Simulation summary

| Crystal | System | Functional | Remark | ¹¹⁵In NMR quadrupolar coupling parameter C_Q [MHz] |
|---|---|---|---|---|
| a-InGaZnO4 model prepared by cooling at 3 K/ps | In atom (bonded to 5 O; to 6 O without the defect; 3.52 Å from the defect) at an O vacancy holding one H (charge -1; as H on metal; the missing O was bonded to 2 In and 1 Ga; nearest metals Ga at 1.7 Å, In at 1.8 Å, In at 2.2 Å, Ga at 3.3 Å and Zn at 3.5 Å) | HSE06 on r²SCAN geometries | such values missed their lab check, which had only other elements; a learned potential made the glass; it may ionize in a larger cell; metals trap two of the electrons, and in HSE06 such forms are almost never as stable as charge +1 | 212 |